Task: estimate the r²SCAN on r²SCAN+rVV10 geometries result for a surface Ru atom (bonded to 6 Al and 4 Ru, and to Cl of the adsorbate; level with the adsorbate-free surface's top heavy atom; one of 4 alike) beside intact adsorbed TiCl4 on bare (110) face of RuAl (coverage 1.00 per nm²) (remark: partly dissociated, with a bond stretched by over 18%; at best metastable, as a reacted form is lower).
Answer: net Bader charge of the ruthenium atom in the ground state -1.50 e, Bader charge on Ru in the core-hole state, including the charge of the hole -1.38 e and range (max − min) of Ru 3d5/2 shifts over like atoms in the initial-state approximation 0.10 eV

Task: estimate the r2SCAN result for a Ru interstitial (Ru_i) in Mo2N (space group I41/amd).
Answer: q_Bader(Ru) -0.62 e, μ(Ru) 0.0 Bohr magnetons, defect relaxation volume 19.3 Å^3, d_min(Ru-Mo) 2.32 Å and d_min(Ru-N) 2.43 Å